TaW (P1̄, triclinic) / LDA / density of states within about 0.4 eV of the Fermi level: 0.710 states/eV per atom
MoS₃SeV (P1, triclinic) / vdW-DF / density of states within about 0.4 eV of the Fermi level: 0.561 states/eV per atom
EuNiSi₂ (Cmcm, orthorhombic), Ca_{Eu} center, 1-in-8 replacement / PBEsol (remark: not the ground state) / density of states within about 0.4 eV of the Fermi level: 1.636 states/eV per atom / spin polarisation near the Fermi level: 74.19 % / net spin moment of the cell: 46.84 μB / largest spin moment on one atom: 6.584 μB
NbPt₂Ru (P4/mmm, tetragonal), Nb_{Ru}⁰ center, 32 atoms per supercell / HSE06 / density of states within about 0.4 eV of the Fermi level: 0.487 states/eV per atom
C₂Ge₅Si₆Sn (R3m, rhombohedral) / GFN1-xTB (tight binding) / density of states within about 0.4 eV of the Fermi level: 0.112 states/eV per atom
inverse Heusler CoFe₂Ge, Mo_{Ge} center, 25% Mo-doped / LDA+SOC / density of states within about 0.4 eV of the Fermi level: 0.910 states/eV per atom / net spin moment of the cell: 19.57 μB / largest spin moment on one atom: 2.692 μB / largest orbital moment on one atom, in size: 0.067 μB
As₂CoCr (100) (Pmn2₁, orthorhombic), 6.9-Å-thick slab / PBEsol / density of states within about 0.4 eV of the Fermi level: 0.866 states/eV per atom / spin polarisation near the Fermi level: 19.82 % / largest spin moment on one atom: 2.693 μB
Pt4Cu2Al9 (P-1), neutral Al-on-Cu antisite, 30-atom cell / r²SCAN+SOC / density of states within about 0.4 eV of the Fermi level: 0.209 states/eV per atom
In₃Pd₁₃ (Amm2, orthorhombic), Zn_{In} center (next to 1 In and 11 Pd), 1-in-6 replacement / r²SCAN+D3(BJ) / density of states within about 0.4 eV of the Fermi level: 0.786 states/eV per atom
CuY₃ (P4/mmm, tetragonal), Au_{Cu} center, 25% Au-doped / PBEsol / density of states within about 0.4 eV of the Fermi level: 1.323 states/eV per atom
Au₄Mg₂SrY (R3̄m, rhombohedral), V_{Mg}⁰ center, 32 atoms per supercell / HSE06 / density of states within about 0.4 eV of the Fermi level: 0.435 states/eV per atom
C₂Ge₃Si₄Sn (Cm, monoclinic), Ge_{C}⁰ center, 30 atoms per supercell / PBEsol / density of states within about 0.4 eV of the Fermi level: 0.164 states/eV per atom
Mo12Ir2PtAl (Pmm2), neutral H interstitial, 32-atom cell / MS-PBEl / density of states within about 0.4 eV of the Fermi level: 0.818 states/eV per atom
C₃TiZr₂ (I4/mmm, tetragonal) / HSE03 / density of states within about 0.4 eV of the Fermi level: 0.112 states/eV per atom
A15 AlMo₃ (Pm3̄n, cubic), In_{Al} center, 12.5% In-doped / r²SCAN / density of states within about 0.4 eV of the Fermi level: 0.435 states/eV per atom
C₃Ta₂Y₂ (P1̄, triclinic), Y_{Ta}⁰ center, 35 atoms per supercell / HSE06 / density of states within about 0.4 eV of the Fermi level: 0.299 states/eV per atom